Simulation summary

Formula; Symmetry; System; Method; Remark; Substitutional energy [eV]
In2Ga3AlN6; R3; O substituting for N (site 4 of 4), 1 in 12; TM; doubtful: it includes the strain energy of another functional's geometry; -1.41
As4Cd2Ge; Pnma; vanadium-for-Cd substitution, 1 of 8 replaced; DFT-r2SCAN; -; 0.28
CuInTe2; I-42d; Rh substituting for Cu, 1 in 8; DFT-r2SCAN; doubtful; 0.98
1T-S2Ta; -; Pb-for-Ta substitution, 1 of 18 replaced; vdW-DF3-opt2; doubtful: it includes the strain energy of another functional's geometry; 3.89
In6MgZr5; P-1; Ti-for-Zr substitution (next to 8 In, 1 Mg and 3 Zr), 1 of 10 replaced; DFT-HSE06; -; 0.45
MnPd6Sc; P4/mmm; Cu-for-Mn substitution, 1 of 4 replaced; SevenNet-l3i5 (machine-learned potential); -; 0.72
Hf2TaRu; P4/mmm; Sc substituting for Hf, 1 in 16; mBEEF; doubtful: it includes the strain energy of another functional's geometry; 0.38
L12 Fe3Ga; -; vanadium-for-Fe substitution, 1 of 24 replaced; DFT-PBEsol; doubtful; -0.05
Ge3Si3VW2; I4mm; Al-for-Ge substitution (next to 1 Ge, 4 Si, 1 V and 4 W), 1 of 12 replaced; DFT-r2SCAN; -; -0.50
IrPtSi4; Fddd; Sb substituting for Si, 1 in 16; BEEF-vdW; doubtful: it includes the strain energy of another functional's geometry; 1.24
BiGaNi5; P4/mmm; Ge-for-Bi substitution, 1 of 4 replaced; MACE-MPA-0 (machine-learned potential); -; -0.52
AgF2Na; R-3m; Hg-for-Na substitution, 1 of 7 replaced; optPBE-vdW; doubtful: it includes the strain energy of another functional's geometry; 4.69
Ba4Ag2Ga; R-3m; Cd substituting for Ag, 1 in 8; DFT-r2SCAN; -; -0.18
Pt4SSe6Te; P1; Sb-for-S substitution, 1 of 4 replaced; DFT-r2SCAN; doubtful: it includes the strain energy of another functional's geometry; 0.24
Hf3S2Se6Zr; P3m1; Br-for-S substitution (site 1 of 2), 1 of 8 replaced; r2SCAN+D3(BJ); -; 0.54
BCsF4; Pnma; K-for-Cs substitution, 1 of 4 replaced; DFT-r2SCAN; -; 0.23
AlBa2LiS4; P21/m; Br-for-S substitution (site 1 of 3), 1 of 16 replaced; SevenNet-0 (machine-learned potential); -; -0.12
2H-MoTe2; P63/mmc; Ge substituting for Mo, 1 in 8; DFT-HSE06; doubtful: it includes the strain energy of another functional's geometry; 3.76
anti-ThCr2Si2-type BiLa2O2; -; Nb-for-La substitution, 1 of 10 replaced; DFT-r2SCAN; -; 4.15
SiTa2; I4/mcm; Pt-for-Ta substitution, 1 of 16 replaced; r2SCAN+D3(BJ)+SOC; -; 0.71
Sr2SnO4; P42/ncm; S substituting for O (site 2 of 3), 1 in 16; mBEEF; doubtful: it includes the strain energy of another functional's geometry; 3.90
delta-WN; P-6m2; Mg substituting for W, 1 in 18; SCAN; doubtful: it includes the strain energy of another functional's geometry; -3.58
ZrPtSi; Pnma; As substituting for Si, 1 in 8; DFT (LDA); doubtful: it includes the strain energy of another functional's geometry; 0.74
C2Ge5Si6Sn; R3m; Ga-for-Si substitution (site 5 of 6), 1 of 18 replaced; DFT-HSE06; -; 0.42
zinc-blende InSb; F-43m; Nb substituting for In, 1 in 16; MACE-MPA-0+D3(BJ) (machine-learned potential); -; 2.12
AsGa2N; Pm; O-for-N substitution (site 3 of 3), 1 of 6 replaced; DFT-r2SCAN; -; -2.61
Ga2LaPdSi; C2; In-for-Si substitution, 1 of 5 replaced; r2SCAN+rVV10; -; 0.37
rock-salt InP; -; Ta-for-In substitution, 1 of 16 replaced; DFT-r2SCAN; -; -0.77
Ga2LaNi4Y; P-6m2; Cu-for-Ni substitution (next to 3 Ga, 1 La, 3 Ni and 3 Y), 1 of 16 replaced; DFT-HSE06; -; 0.31
Bi12O20Sn; I23; S-for-O substitution (3-fold site), 1 of 20 replaced; DFT-r2SCAN; -; 1.85
La4Pd2Sn5; C2/m; Ca-for-La substitution (15-fold site), 1 of 12 replaced; PET-MAD-S 1.6 (machine-learned potential); -; 0.52
Ga2In5Sb7; I-4m2; S-for-Sb substitution (site 3 of 4), 1 of 14 replaced; SevenNet-l3i5 (machine-learned potential); -; -0.60